PBEsol gives Li2TiSe3 (Imm2) a θD^el of 166.7 K. HSE06 predicts that HfSiO4 (I41/amd) (+2% (100) biaxial strain, out-of-plane dimension fixed) has a calculated band gap of 6.93 eV. Experimentally, unstrained HfSiO4 (amorphous) has a band gap of 6.0 eV. MACE-MPA-0 (machine-learned potential) gives Ga4AlBN6 (R3) a volume of 10.3 Å³ per atom. mBEEF gives Mg2Cd5Se2Te5 (R3m) a calculated band gap of 1.02 eV.